First-principles data

When an O atom (bonded to 1 In and 2 Ga at 1.84 to 2.15 Å) in InGaZnO4 (amorphous, low density, 5.53 g/cm³) (defect-free, quenched sample 6) is calculated with HSE06 on r2SCAN geometries (remark: such values missed their lab check; a learned potential made the glass), the C_Q(¹⁷O) is 6.05 MHz.